Computed values

formula & symmetry & functional & result \\
\hline
MnCoSm$_2$O$_6$ & P2$_1$/c, monoclinic & HSE06 & phonon mean free path at 50% cumulative lattice thermal conductivity at 300 K (BTE, HSE06) 59.8 nm; proportion of heat-carrying phonon scattering due to 4-phonon interactions at 300 K (Peierls-Boltzmann equation, HSE06 hybrid functional) 5.6 % \\
Cd4Te2SeS & I-42m & derived from AMSET without the carriers' screening of phonons (r²SCAN's bands fitted to HSE06's, with spin-orbit coupling), and from the phonons' Boltzmann equation (r²SCAN+rVV10) & peak p-type ZT at 600 K with the lattice thermal conductivity scaled from 300 K 0.256 \\